DFT results

TASK predicts that an O-vacancy defect with NH added, near the a-Al2O3/a-InGaZnO4 heterointerface (0.2 Å deep in a-InGaZnO4, measured from interface 1) (remark: one site in one model; a metastable level in HSE06; the glass itself may hold the carrier; the passivant doesn't stay bonded at the defect; includes a wider rearrangement of the stack; an unsure charge correction; the same calculation in HSE06 missed its lab check) has a (+5/+4) charge transition level above the VBM of amorphous InGaZnO4 of 0.81 eV.